Calculated properties

optB88-vdW on rev-vdW-DF2 geometries gives an ordered monolayer of the carboxylic acid C8H8O2 (R-COOH → RCOO* + H*, R = benzyl, H* on a surface anion) on adsorbate-free rutile-type TiO₂(110) (2.61 × 10¹⁴ molecules/cm², 1 per cell) (remark: not checked against measurements; sensitive to the slab's thickness) a ΔE_rxn per molecule (vs uncoated surface + gas, negative if favourable) of -2.47 eV.
optB88-vdW on rev-vdW-DF2 geometries predicts that an ordered monolayer of the carboxylic acid C5H10O2 (R-COOH → RCOO* + ½ H2, R = butyl) on bare Pd(111) surface (4.36 × 10¹⁴ molecules/cm², 2 per cell) (remark: not checked against measurements; r2SCAN+rVV10's magnetism here may be an artefact) has a ΔE_rxn per molecule (vs uncoated surface + gas, negative if favourable) of -0.86 eV.
r2SCAN+rVV10 on rev-vdW-DF2 geometries gives an ordered monolayer of the sulfonic acid C18H38O3S (R-SO3H → RSO3* + ½ H2, R = octadecyl) on bare Pt(111) surface (5 × 10¹⁴ molecules/cm², 1 per cell) (remark: not checked against measurements; includes a rearrangement of the surface) a ΔE_rxn per molecule (vs uncoated surface + gas, negative if favourable) of -2.10 eV.
r2SCAN+rVV10 on rev-vdW-DF2 geometries gives an ordered monolayer of the amine C4H11N (R-NH2 → RNH2*, R = butyl) on bare RuAl(110) (5.32 molecules per nm², 2 per cell) (remark: not checked against measurements; r2SCAN+rVV10's magnetism here may be an artefact) a ΔE_rxn per molecule (vs uncoated surface + gas, negative if favourable) of -1.24 eV and a surface work function prior to functionalisation of 4.81 eV.
r2SCAN+rVV10 on rev-vdW-DF2 geometries gives an ordered monolayer of the silanetriol C7H10O3Si (O-H* + R-Si(OH)3 → O-Si(OH)2R* + H2O, R = benzyl) on hydroxylated α-quartz SiO₂(0001) (9.7 geminal silanols/nm²) (3.25 × 10¹⁴ molecules/cm², 2 per cell) (remark: not checked against measurements; the silanes aren't cross-linked) a ΔE_rxn per molecule (vs uncoated surface + gas, negative if favourable) of -0.79 eV.
rev-vdW-DF2 gives an ordered monolayer of the sulfonic acid C6H6O3S (R-SO3H → RSO3* + ½ H2, R = phenyl) on bare TiN(100) (3.74 molecules per nm², 1 per cell) (remark: not checked against measurements) a ΔE_rxn per molecule (vs uncoated surface + gas, negative if favourable) of -2.82 eV, an area-normalised energy of reaction between the uncoated substrate and the vapour (negative when exothermic) of -10.5 eV/nm² and a surface work function prior to functionalisation of 3.20 eV.
rev-vdW-DF2 predicts that an ordered monolayer of the aminosilane C22H49NSi (O-H* + R-SiMe2(NMe2) → O-SiMe2R* + HNMe2, R = octadecyl) on hydroxylated wurtzite ZnO(0001), with 5.6 bridging OH per nm² (2.22 × 10¹⁴ molecules/cm², 2 per cell) (remark: not checked against measurements; the polar slab has an unscreened field) has a ΔE_rxn per molecule (vs uncoated surface + gas, negative if favourable) of -2.09 eV and an area-normalised energy of reaction between the uncoated substrate and the vapour (negative when exothermic) of -4.6 eV/nm².
BEEF-vdW on rev-vdW-DF2 geometries predicts that an ordered monolayer of the thiol C18H38S (R-SH → RS* + ½ H2, R = octadecyl) on bare Ru(0001) surface (4.54 × 10¹⁴ molecules/cm², 2 per cell) (remark: not checked against measurements) has a ΔE_rxn per molecule (vs uncoated surface + gas, negative if favourable) of -2.96 eV and a surface work function prior to functionalisation of 5.23 eV.
BEEF-vdW on rev-vdW-DF2 geometries predicts that an ordered monolayer of the carboxylic acid C5H10O2 (R-COOH → RCOO* + ½ H2, R = butyl) on bare tetragonal W₂N(001), of the β-Mo₂N type (5.46 × 10¹⁴ molecules/cm², 1 per cell) (remark: not checked against measurements; the uncoated surface has a lower, rebuilt form) has a ΔE_rxn per molecule (vs uncoated surface + gas, negative if favourable) of -2.70 eV.
rev-vdW-DF2 predicts that an ordered monolayer of the sulfonic acid C18H38O3S (R-SO3H → RSO3* + H*, R = octadecyl, H* on a surface anion) on bare tetragonal SrTiO3(001), TiO2-ended (4.95 × 10¹⁴ molecules/cm², 3 per cell) (remark: not checked against measurements) has a ΔE_rxn per molecule (vs uncoated surface + gas, negative if favourable) of -3.52 eV and an area-normalised energy of reaction between the uncoated substrate and the vapour (negative when exothermic) of -17.4 eV/nm².
rev-vdW-DF2 gives an ordered monolayer of the carboxylic acid C12H22O2 (R-COOH → RCOO* + H*, R = undec-10-enyl, H* on a surface anion) on bare monoclinic WO₃(001) substrate (1.84 × 10¹⁴ molecules/cm², 1 per cell) (remark: not checked against measurements; protons moved, so the layer isn't quite the equation's product) a ΔE_rxn per molecule (vs uncoated surface + gas, negative if favourable) of -1.98 eV and an area-normalised energy of reaction between the uncoated substrate and the vapour (negative when exothermic) of -3.7 eV/nm².
optB88-vdW on rev-vdW-DF2 geometries gives an ordered monolayer of C6H6O (R-OH → RO* + ½ H2, R = phenyl) on bare Cu(100) surface (5.26 × 10¹⁴ molecules/cm², 2 per cell) (remark: not checked against measurements) a ΔE_rxn per molecule (vs uncoated surface + gas, negative if favourable) of -0.90 eV.